Computed values

HSE06 hybrid DFT run on rhombohedral MoS2, interstitial nitrogen finished: minimum N–S interatomic distance in charge state -1 = 1.65 angstrom
r2SCAN meta-GGA run on hawleyite (CdS), sulfur-site nitrogen (remark: this charge state isn't settled) finished: minimum N–S interatomic distance in charge state +3 = 1.57 angstrom, off-center distance of the N dopant, charge state +3 = 1.04 angstrom, minimum N–S interatomic distance in charge state +2 = 1.66 angstrom, off-center distance of the N dopant, charge state +2 = 1.29 angstrom, minimum N–Cd interatomic distance in charge state 0 = 2.23 angstrom, off-center distance of the N dopant, charge state 0 = 0.07 angstrom